We ran HSE06 (partly with r²SCAN force constants) + T-matrix and Boltzmann transport on an iron-on-silicon substitution in 4H-silicon carbide (P6$_{3}$mc) (4H, Si(h) site, charge state +2, 2 unpaired electrons, free-carrier scattering neglected, defect concentration 1×10²⁰ cm⁻³, directionally averaged) (remark: the same calculation in r2SCAN missed its lab check on dopants that give free carriers; the defect's scattering is probably a little low; leaves out scattering by the defect's spin or reorientation; from a small supercell, whose images affect the defect strongly) and found that its lattice thermal conductivity κ$_{L}$ at 200 K is 396 W m⁻¹ K⁻¹, its lattice thermal conductivity κ$_{L}$ at 400 K is 163 W m⁻¹ K⁻¹ and its lattice thermal conductivity κ$_{L}$ at 600 K is 110 W m⁻¹ K⁻¹.

When a sulfur-on-oxygen substitution in beta-gallium oxide (C2/m) (3-coordinated O site (2 octahedral Ga neighbours), q = +2, off-center S, phonon–free-carrier scattering excluded, N$_{defect}$ = 1×10²⁰ cm⁻³, averaged over directions) is calculated with HSE06 (partly with r²SCAN force constants) + T-matrix and Boltzmann transport (remark: the same calculation in r2SCAN missed its lab check on dopants that give free carriers; the defect's scattering is probably a little low), the lattice thermal conductivity κ$_{L}$ at 200 K is 19.7 W m⁻¹ K⁻¹, the lattice thermal conductivity κ$_{L}$ at 400 K is 9.95 W m⁻¹ K⁻¹ and the lattice thermal conductivity κ$_{L}$ at 600 K is 6.82 W m⁻¹ K⁻¹.